Computed values

Calculations on antiperovskite Mg3AsN with DFT-HSE06 yield a calculated direct band gap of 2.31 eV.
Calculations on MgAl2Te4 (P3m1) with vdW-DF3-opt2 yield a calculated direct band gap of 0.62 eV.